* CdCa4Se5 (space group R-3m): r2SCAN+rVV10 me* in the ab plane 0.48 m_e, c-axis electron effective mass 0.57 m_e
* In3BiNa4S8 (space group R-3m): r²SCAN me* in the ab plane 0.41 m_e, c-axis electron effective mass 0.58 m_e
* WCsSbO6 (space group Ima2): r²SCAN electron mass parallel to the b-axis 1.7 m_e, electron mass parallel to the a-axis 2.2 m_e, c-axis electron effective mass 2.6 m_e
* PbCs2F4 (space group I4/mmm): r²SCAN me* in the ab plane 0.46 m_e, c-axis electron effective mass 1.1 m_e
* ordered Ba0.5Ca0.5S (space group P63/mmc): r2SCAN+rVV10 me* in the ab plane 0.67 m_e, c-axis electron effective mass 0.47 m_e
* PdHgCs2Cl6 (space group I4/mmm): r2SCAN+rVV10 me* in the ab plane 2.2 m_e, c-axis electron effective mass 0.36 m_e
* K2Cd(SeCN)4·2H2O (space group C2/c): r2SCAN+rVV10 effective electron mass at 12° to the c direction 0.69 m_e, electron mass parallel to the b-axis 0.91 m_e, electron effective mass at 12° from the normal to the bc plane 1.4 m_e
* C18H14F4I2N4 (space group C2/m): r2SCAN+rVV10 electron mass parallel to the b-axis 12 m_e, electron effective mass along a direction 5° from [10−1] 12 m_e, effective electron mass at 20° to the ab-plane normal 19 m_e
* Sr5OSe4 (space group I4): r2SCAN+rVV10 me* in the ab plane 0.54 m_e, c-axis electron effective mass 0.49 m_e
* YLuBa3S6 (space group R-3c): r2SCAN+rVV10 me* in the ab plane 5.3 m_e, c-axis electron effective mass 0.39 m_e
* KDyW2O8 (space group C2/c): r²SCAN electron effective mass along a direction 2° from [10−1] 2.4 m_e, effective electron mass at 22° to the ab-plane normal 3.6 m_e, electron mass parallel to the b-axis 20 m_e
* ZrBr4 (space group P2/c): r2SCAN+rVV10 c-axis electron effective mass 2.3 m_e, electron effective mass perpendicular to the bc plane 4.6 m_e, electron mass parallel to the b-axis 7.1 m_e